When a single Co adatom on Ta(110) with Ru in a quarter of its top layer is calculated with transition-state theory on r2SCAN+rVV10 (remark: not checked against measurements; the added element's arrangement is assumed), the hop frequency per pathway in the easiest direction at 25 °C is 0.38 s⁻¹, the hop frequency per pathway in the easiest direction at 100 °C is 150 s⁻¹, the hop frequency per pathway in the easiest direction at 250 °C is 150000 s⁻¹ and the hop frequency per pathway in the easiest direction at 400 °C is 6.5e+06 s⁻¹.
We ran PBEsol ΔSCF on r2SCAN+rVV10 geometries on a C atom (in a molecule with no bond to the surface; bonded to 3 H and C; one of 4 alike) of intact adsorbed Hf(NEtMe)4 on SiO2(101) (α-cristobalite, OSiMe3: 2.4 nm⁻², OH: 2.4 nm⁻²) (at a coverage of 0.61/nm²) (remark: not checked against measurements; one of several forms of this termination) and found that its C 1s binding energy shift relative to C bonded to 3 H and one C in gas-phase Hf(NEtMe)4 is -0.83 eV.
When a regular Si-O bond near the interface of orthorhombic Hf0.5Zr0.5O2(100) on amorphous SiO2 (0.1 Å into the amorphous SiO2 from interface 2, total charge 0, reaction: among the atoms of Si-O + H2, a step that breaks Si-O and H-H and forms Zr-O, Si-H and O-H) is calculated with HISS (remark: one path at one site in one model; a more direct path may be much lower; not checked against measurements), the energy at the top of the minimum-energy path relative to the unreacted neutral site and isolated H2 is 2.71 eV.
We ran PBEsol on r2SCAN geometries on substitutional tin on an tungsten site in a-WSi2 (sample mean, one value per site) (remark: not checked against measurements; a learned potential made the glass) and found that its ΔE_sub, reference: bulk Sn, bulk W is 2.51 eV.
We ran RPBE//rev-vdW-DF2 on CH3OH* dissociation to CH2OH* + H* on C2H5/Ru(10-15) with 5.9 C2H5 species/nm² (cell cross-section 1.35 nm^2) (remark: not checked against measurements; the layer rearranges into a higher form than its reference, and a lower one may exist; the layer rearranges into a lower form than its reference; the layer has a lower arrangement that the search missed; the search may have missed a lower arrangement of the layer) and found that its ΔE_rxn (species adsorbed separately) is 0.31 eV.
We ran r2SCAN molecular dynamics on the recoil ejection of F from the surface of (110) surface of tungsten, initially bare, with 14.2 fluorine atoms added per square nanometer (momentum imparted along the outward normal to the topmost atom, F, held to the surface by 2 F-W bonds, 0.85 nm² surface cell at 0 K) (remark: this method missed its lab check on differences between elements' cohesive energies; from the kinematics of one elastic head-on hit from behind, so not a sputtering threshold) and found that its lowest helium ion kinetic energy that can impart the threshold recoil is 9.42 eV, its lowest neon ion kinetic energy that can impart the threshold recoil is 5.42 eV, its lowest argon ion kinetic energy that can impart the threshold recoil is 6.20 eV, its lowest krypton ion kinetic energy that can impart the threshold recoil is 8.99 eV, its lowest xenon ion kinetic energy that can impart the threshold recoil is 12.3 eV and its threshold electron energy for knock-on ejection is 44.9 keV.
We ran DFT-PBEsol on the band of the antisymmetric C-H stretch of CH3 bonded to Si (6 modes per cell) at the reacting site after the step S-H* + SiMe3(NMe2) → S-SiMe3* + HNMe2 on sphalerite-type ZnS(110) with a 2:1 mix of molecular and dissociated (SH + H) H2S, totaling one molecule per surface Zn (supercell cross-section 1.2 nm²) (remark: the product may have lower forms) and found that its intensity-weighted centroid of the harmonic frequencies is 3040 cm^-1.
When a nearest-neighbor Mg(Al)–Y(Al) pair in wurtzite aluminum nitride (P6_3mc) (charge +1, spin 1, about C1 symmetry, nucleus: Al with 4 N at 1.86 to 1.90 Å, 3.31 Å from the atom with the most spin) is calculated with PBEsol on HSE06 geometries, the ²⁷Al quadrupolar coupling constant is 3.35 MHz and the net unpaired spin inside the atomic Voronoi polyhedron is -0.002 electrons.
When the etch step (*Ge)GeCl3 + H(g) → *Ge• + GeHCl3(g) (H• breaking the last Ge-Ge back bond) on Ge(111) whose top-layer Ge atoms each carry one H (1.25 nm^2 surface supercell) is calculated with RPBE//r2SCAN+rVV10 (remark: not checked against measurements; its electronic state is in doubt), the reaction energy at infinite separation of both reactants and products is -1.65 eV, the ΔE_rxn (separated reactants → adsorbed products, before desorption) is -1.47 eV and the desorption energy (E_des) of the gas-phase product is -0.17 eV.
When a nearest-neighbor Cd(In)–P(In) pair in zinc-blende indium(III) phosphide (charge-state-specific ground-state geometry) is calculated with DD-r2SCAN, the relaxation volume in charge state 0 is -11.4 Å3, the minimum dE_f/dε over defect orientations for biaxial tensile strain in the (001) plane, charge state 0 is 38 meV/%, the maximum dE_f/dε over defect orientations for biaxial tensile strain in the (001) plane, charge state 0 is 53 meV/%, the strain derivative of the defect formation energy for uniaxial stress along [110] (tensile strain positive), charge state 0, minimum over defect orientations is -9 meV/% and the rate of change of the formation energy with uniaxial-stress tensile strain along [110], q = 0, highest value over orientations is 56 meV/%.
We ran DFT-HSE06 on Sn on Hf's site in HfSiO4 (I41/amd) (net spin 1 μB at charge +1 and 0 μB at charge 0) and found that its (+1/0) donor level above the valence band is 0.06 eV and its (+1/0) donor level below the conduction band is 7.18 eV.
We ran DFT-HSE06 on Be(Zr) in baddeleyite (zirconium dioxide) (charge -1, spin 1/2, about C1 symmetry, nucleus: Zr with 7 O at 2.03 to 2.29 Å, 4.25 Å from the atom with the most spin) (remark: this charge is never the stable one; the isotropic part is numerically unsure by about 3 MHz; the isotropic part lacks core polarization) and found that its A(⁹¹Zr) principal value (smallest in magnitude) is -19.8 MHz, its ⁹¹Zr hyperfine interaction tensor eigenvalue of second-largest magnitude is -20.0 MHz and its ⁹¹Zr principal hyperfine coupling constant of largest magnitude is -36.3 MHz.
When a C atom (in a molecule with no bond to the surface; bonded to 2 C and F; one of 2 alike) of intact adsorbed hexafluorobutadiene on a-Al2O3 with OH coverage of 7.2 nm⁻² (at a coverage of 0.90/nm²) is calculated with r2SCAN+rVV10 (remark: one small patch, and a learned potential made the glass; the surface is metastable, as it has a lower form), the length of the shortest carbon–carbon bond is 1.33 Å, the max. C-C bond distance is 1.43 Å, the C-F bond distance is 1.35 Å and the height z (z = 0 at the top heavy atom of the adsorbate-free surface) is 1.0 Å.
When an interstitial O defect in the near-interface region of an amorphous HfO2/monolayer WS2 stack (0.3 Å into the monolayer WS2 from interface 1, bonded to 3 Hf at charge +1, bonded to 3 Hf at charge -2, Fermi level at the VBM of monolayer WS2, against O2 molecules) is calculated with r2SCAN+rVV10 (remark: one site in one model; includes a wider rearrangement of the stack; the defect moves or rebonds away from this site; not converged with the cell's size; not checked against measurements), the defect formation energy in charge state 0 is -0.73 eV.
We ran r2SCAN on HSE06 geometries on a nearest-neighbor Mg(B)–O(N) pair in hexagonal boron nitride (at the measured lattice, charge +1, spin 1/2, about Cs symmetry, nucleus: Mg with 1 O at 1.95 Å and 3 N at 1.95 to 2.12 Å, part of the defect, 1.95 Å from the atom with the most spin) (remark: the isotropic part lacks core polarization) and found that its ²⁵Mg isotropic hyperfine coupling constant is 8.08 MHz and its anisotropic ²⁵Mg hyperfine coupling constant b (A∥ = a + 2b) is -0.59 MHz.
When aminated m-HfO2(001) (3.8 bridging NH2, 3.8 bridging OH per nm²) with adsorbed ClF3 (coverage 0.95 per nm², reacted: split into FCl (unbound) and 2 × F (on Hf), 2 Cl-F bonds opened) is calculated with RPBE-D3//r2SCAN+rVV10 (remark: not checked against measurements; the surface is metastable, as it has a lower form; other products may be lower), the E_ads for reactive adsorption from the gas phase (negative if exothermic) is -3.31 eV.